With DFT (r2SCAN), we obtain for ZnCoFe14 (space group No. 65) a total magnetic moment per atom of 2.40 Bohr magnetons per atom.